hexagonal gallium(III) nitride [No. 186], struck Ga lattice atom, WZ, PKA coordinated by 4 N, 192 atoms, 0 K, recoil ≈3° off a bond axis and toward that neighbor, 3° to a PKA→bonded neighbor vector, 108° to c, impact parameter b = 0.1 Å for N 1.9 Å downrange by r2SCAN molecular dynamics (remark: not checked against measurements; from the kinematics of one head-on collision with a free atom) -> kinematic threshold energy Eth of incident Xe ions for any lasting lattice damage 28.7 eV, E_min of electrons to transfer Ed (any surviving defect) 540 keV